Simulation summary

When the (Va_Hf + Va_O) complex in m-HfO2 (net charge -1, electron spin 1/2, host O site with 3 bonds to Hf averaging 2.08 Å, symmetry close to C1) is calculated with r2SCAN on HSE06 geometries (remark: this charge is never the stable one), the net unpaired spin on all hafnium atoms combined is -0.03 electrons and the net unpaired spin on all oxygen atoms combined is 1.02 electrons.